Li2UBr6 (space group C2/m), (110) surface, 11.3 Å film by GGA-PBEsol => total magnetic moment per atom 0.22 μ_B/atom